Calculated properties

With r2SCAN, we obtain for Cu1 Ga5 Zr1 (P4/mmm) a mean Bader charge (Zr) of 1.34 e, a mean Bader charge (Cu) of -0.32 e and a mean Bader charge (Ga) of -0.21 e.

With r²SCAN+rVV10, we obtain for tetragonal CsPb2Br5 a mean Bader charge (Cs) of 0.84 e, a mean Bader charge (Pb) of 1.20 e and a mean Bader charge (Br) of -0.65 e.

Calculations on Ge1 Ir2 Zr1 (Cmcm) with r2SCAN yield a mean Bader charge (Ir) of -1.02 e, a mean Bader charge (Zr) of 1.82 e and a mean Bader charge (Ge) of 0.23 e.

With r²SCAN+rVV10, we obtain for As2 Rh1 Sr2 (C2/m) a mean Bader charge (Sr) of 1.37 e, a mean Bader charge (Rh) of -0.60 e and a mean Bader charge (As) of -1.06 e.

With r2SCAN, we obtain for Am1 Fr1 N3 O11 (R-3c) a mean Bader charge (Fr) of 0.96 e, a mean Bader charge (Am) of 2.59 e, a mean Bader charge (N) of 0.89 e and a mean Bader charge (O) of -0.56 e.

With r2SCAN, we obtain for Mg3NbFe8 (R3m) a mean Bader charge (Mg) of 1.56 e, a mean Bader charge (Nb) of 0.70 e and a mean Bader charge (Fe) of -0.67 e.

With r2SCAN, we obtain for Ga2 Pt1 Rh1 Ti2 (P-6m2) a mean Bader charge (Ti) of 1.34 e, a mean Bader charge (Rh) of -1.29 e, a mean Bader charge (Pt) of -1.60 e and a mean Bader charge (Ga) of 0.11 e.

Calculations on anatase HfO2 with r2SCAN yield a mean Bader charge (Hf) of 2.73 e and a mean Bader charge (O) of -1.37 e.

Calculations on Li3 O6 Ru2 (C2/m) with r2SCAN yield a mean Bader charge (Li) of 0.91 e, a mean Bader charge (Ru) of 1.87 e and a mean Bader charge (O) of -1.07 e.

Calculations on La3TiIn12 (P4/mmm) with r2SCAN yield a mean Bader charge (La) of 1.22 e, a mean Bader charge (Ti) of 1.01 e and a mean Bader charge (In) of -0.39 e.

With r²SCAN+rVV10, we obtain for Nb2 P1 S10 (P21212) a mean Bader charge (Nb) of 1.71 e, a mean Bader charge (P) of 1.58 e and a mean Bader charge (S) of -0.50 e.

Calculations on Sr3Pd3Ga8 (Immm) with r2SCAN yield a mean Bader charge (Sr) of 1.35 e, a mean Bader charge (Pd) of -0.78 e and a mean Bader charge (Ga) of -0.22 e.

With r2SCAN, we obtain for L21 Fe2NbAl a mean Bader charge (Fe) of -1.37 e, a mean Bader charge (Nb) of 1.00 e and a mean Bader charge (Al) of 1.74 e.

Calculations on CaY5In6 (Immm) with r2SCAN yield a mean Bader charge (Ca) of 1.29 e, a mean Bader charge (Y) of 1.42 e and a mean Bader charge (In) of -1.40 e.

Calculations on Ni12 P7 Pr2 (P-6) with r2SCAN yield a mean Bader charge (Pr) of 1.54 e, a mean Bader charge (Ni) of 0.11 e and a mean Bader charge (P) of -0.63 e.

Calculations on Bi2 O3 (Pm) with r2SCAN yield a mean Bader charge (Bi) of 1.87 e and a mean Bader charge (O) of -1.24 e.

With r2SCAN, we obtain for Mg2Hf3Ag2 (Cmmm) a mean Bader charge (Mg) of 1.03 e, a mean Bader charge (Hf) of 0.42 e and a mean Bader charge (Ag) of -1.66 e.

With r2SCAN, we obtain for Cu6 Y2 Zn1 (P-3m1) a mean Bader charge (Y) of 1.67 e, a mean Bader charge (Cu) of -0.49 e and a mean Bader charge (Zn) of -0.39 e.

Calculations on Rh3 Sb1 (P63/mmc) with r2SCAN yield a mean Bader charge (Rh) of -0.23 e and a mean Bader charge (Sb) of 0.69 e.

With r²SCAN+U, we obtain for Na2 O6 Pu1 Sc1 (R-3) a mean Bader charge (Na) of 0.89 e, a mean Bader charge (Sc) of 2.13 e, a mean Bader charge (Pu) of 2.78 e and a mean Bader charge (O) of -1.11 e.

Calculations on Ag2 S1 Sr6 (P21/c) with r2SCAN yield a mean Bader charge (Sr) of 1.08 e, a mean Bader charge (Ag) of -2.42 e and a mean Bader charge (S) of -1.66 e.

With r2SCAN, we obtain for Hf3 N2 Sn1 (P63/mmc) a mean Bader charge (Hf) of 1.62 e, a mean Bader charge (Sn) of -0.91 e and a mean Bader charge (N) of -1.98 e.

Calculations on Fe1 Ni9 Ta2 (P4/mmm) with r2SCAN yield a mean Bader charge (Ta) of 1.36 e, a mean Bader charge (Fe) of 0.53 e and a mean Bader charge (Ni) of -0.36 e.

With r²SCAN+U+rVV10, we obtain for Cl2 Cr1 H12 I1 N4 (C2/m) a mean Bader charge (Cr) of 1.75 e, a mean Bader charge (N) of -1.18 e, a mean Bader charge (H) of 0.42 e, a mean Bader charge (I) of -0.71 e and a mean Bader charge (Cl) of -0.70 e.

Calculations on Cu1 Ru1 Y2 (P4/mmm) with r2SCAN yield a mean Bader charge (Y) of 1.51 e, a mean Bader charge (Ru) of -1.79 e and a mean Bader charge (Cu) of -1.24 e.

With r²SCAN+rVV10, we obtain for C22H20Ag2F6N4O6S2 (P-1) a mean Bader charge (Ag) of 0.68 e, a mean Bader charge (C) of 0.33 e, a mean Bader charge (O) of -1.39 e, a mean Bader charge (N) of -1.17 e, a mean Bader charge (H) of 0.07 e and a mean Bader charge (S) of 3.50 e.

With r2SCAN, we obtain for G-phase Sc6Ni16Ge7 a mean Bader charge (Sc) of 1.54 e, a mean Bader charge (Ni) of -0.46 e and a mean Bader charge (Ge) of -0.27 e.

With r2SCAN, we obtain for N4 Si1 Sn1 Zn2 (Pmn21) a mean Bader charge (Zn) of 1.12 e, a mean Bader charge (Sn) of 2.06 e, a mean Bader charge (Si) of 3.15 e and a mean Bader charge (N) of -1.86 e.

With r²SCAN+rVV10, we obtain for Gd1 Pa1 Te4 (Imm2) a mean Bader charge (Gd) of 1.66 e, a mean Bader charge (Pa) of 1.78 e and a mean Bader charge (Te) of -0.86 e.

With r²SCAN+rVV10, we obtain for In2 Sc1 Te4 Tm1 (P2/m) a mean Bader charge (Tm) of 1.75 e, a mean Bader charge (Sc) of 1.67 e, a mean Bader charge (In) of 0.57 e and a mean Bader charge (Te) of -1.14 e.

Calculations on Cl4 In1 K1 (Pnna) with r²SCAN+rVV10 yield a mean Bader charge (K) of 0.87 e, a mean Bader charge (In) of 1.68 e and a mean Bader charge (Cl) of -0.64 e.

Calculations on C1 Sr1 (C2/m) with r²SCAN+rVV10 yield a mean Bader charge (Sr) of 1.00 e and a mean Bader charge (C) of -0.98 e.